{"compound": "EuPt4In", "space_group": "F-43m", "system": "K substituting for Eu, 1 in 4", "method": "GGA-PBEsol", "substitution energy [eV]": 3.10}
{"compound": "Lu2PbCl2", "space_group": "R-3m", "system": "ultrathin sheet, number of layers: 3", "method": "rVV10", "density of states within about 0.2 eV of the Fermi energy [states/eV per atom]": 0.241}
{"compound": "In6AlSb7", "space_group": "Cm", "system": "Sn incorporated on the In sublattice (SnIn) (site 4 of 6), 1 in every 18 substituted", "method": "r²SCAN", "calculated energy separation between the highest filled and lowest empty states [eV]": 0.000}
{"compound": "KMgAgS2", "space_group": "P2/c", "system": "neutral S vacancy, 40-atom cell, from the pure elements", "method": "LDA", "remark": "doubtful: it includes the strain energy of another functional's geometry", "defect formation enthalpy ΔH_f [eV]": 3.02}